Within DFT-r2SCAN, NaAl(CO<sub>3</sub>)<sub>2</sub> in R-3 is found to have a magnetization M of 0.00 μB per atom.